First-principles data

Formula & Symmetry & Case & Method & Remark & Result \\
\hline
I6 La1 Rb1 Tl2 & R3, #146 & Pb replacing Tl (Pb_Tl) (site 1 of 2), on 1 of 6 sublattice sites & HSE06 hybrid DFT & - & substitutional energy 1.9 eV \\
Ru3Ir & P63/mmc & Fe substituting for Ru, 1 in 18 & HISS & - & density of states N(E) averaged over approximately EF ± 0.4 eV 0.564 states/eV per atom; spin polarization near EF 0.23 %; net spin magnetic moment per cell 2.074 Bohr magnetons; largest on-site spin moment 3.693 Bohr magnetons \\
ordered In0.2Al0.8P0.2As0.8 & Cm, #8 & (010) facet, film 6.1 angstroms in thickness & DFT-LDA & - & electron affinity 5.0 eV \\
TaNb5As2P4 & Cm & neutral Nb vacancy (site 3 of 5), 36-atom cell & r2SCAN meta-GGA & - & mean radial displacement of the defect's first coordination shell (positive outward) -0.013 angstrom; displacement d_max of the most displaced host atom 0.069 angstrom \\
Ru2AuAl3 & P4/mmm & - & MS0 & doubtful: it includes the strain energy of another functional's geometry & formation energy per atom -0.8 eV per atom \\
C2 Ir1 U2 & I4/mmm, #139 & neutral H interstitial (H_i), 25-atom supercell, elemental reference states & DFT (PBEsol) & - & formation energy E_f -0.2 eV \\
layered hexagonal MgMoN2 & - & Na replacing Mg (Na_Mg), on 1 of 8 sublattice sites & r2SCAN meta-GGA & - & substitutional energy 2.0 eV \\
Nb3 Ni5 Sb5 & C2, #5 & neutral interstitial Nb (Nb_i), supercell of 26 atoms & N12 & - & theoretical maximum gap around the Fermi energy 0.323 eV; theoretical energy gap between occupied and unoccupied states 0.000 eV \\